Simulation summary

According to PBEsol+D3(BJ), BiBr3 (C2/m, no. 12) (remark: doubtful: it includes the strain energy of another functional's geometry) has a formation energy per atom of -1.0 eV atom⁻¹. Measurements on BiBr3 (P21/c) find a formation enthalpy of -63 kcal/mol (298 K).
According to r2SCAN, In4Al3GaO12 (R3, no. 146) (remark: doubtful: it includes the strain energy of another functional's geometry) has a formation energy per atom of -2.4 eV atom⁻¹.
According to SevenNet-l3i5 (machine-learned potential), HfZr2Ni3Al3 (Amm2, no. 38) has a formation energy per atom of -0.7 eV atom⁻¹.
According to PET-OMAD-S (machine-learned potential), TaNb2C3 (P-3m1, no. 164) has a formation energy per atom of -0.7 eV atom⁻¹.